Computed values

Ge1 Li1 Os1 Ta1 (F-43m), in the LiTaOsSi lattice
functional: r²SCAN
mean distance to the nearest neighbour: 2.618 Å
mean distance from the Ge site to its 8 nearest neighbours: 2.618 Å

BeLiVO4 (I-4), +2.25% biaxial strain in the (100) plane, other dimensions held
functional: r²SCAN
mean distance to the nearest neighbour: 1.712 Å
shortest distance from Li to its first shell of neighbours: 2.084 Å
longest distance from Li to its first shell of neighbours: 2.087 Å

Ca1 Co2 Si2 (I4/mmm), in the CaAg2Si2 lattice
functional: r²SCAN
mean distance to the nearest neighbour: 2.523 Å
mean distance from the Co site to its 4 nearest neighbours: 2.307 Å

In5AlP4As2 (P3m1), +2.4% biaxial strain in the (0001) plane, other dimensions held
functional: HSE06
mean distance to the nearest neighbour: 2.558 Å
shortest distance from As to its first shell of neighbours: 2.573 Å
longest distance from As to its first shell of neighbours: 2.679 Å